DFT results

compound & space group & method & computed E$_g$ (insulating spin channel) [eV] \\
\hline
Sc$_3$BrCl$_7$ & #8 & r2SCAN+rVV10 & 3.90 \\
AmPdSr$_2$O$_6$ & #14 & r2SCAN & 2.07 \\